Calculated properties

| Crystal | Symmetry | System | Theory | Lattice constant a [Å] | Lattice constant c [Å] | Density [g/cm³] | Mean distance to the nearest neighbour [Å] | Shortest distance from Al to its first shell of neighbours [Å] | Longest distance from Al to its first shell of neighbours [Å] |
|---|---|---|---|---|---|---|---|---|---|
| GaAl7As8 | P-4m2 | +2% biaxial strain in the (001) plane | r2SCAN | 8.194 | 5.562 | 3.816 | 2.474 | 2.473 | 2.477 |